{"compound": "bond-breaking step SiH₄* → SiH₃* + H* on oxygen-precovered ruthenium (0001), 7.9 O nm⁻²", "system": "1.02 nm² cell", "method": "optB88-vdW//rev-vdW-DF2", "remark": "the same calculation in rev-vdW-DF2 missed its lab check on clean surfaces' barriers; it may split as it lands; the top lies below the separated reactants or products", "forward activation barrier from the adsorbed reactant [eV]": -0.02}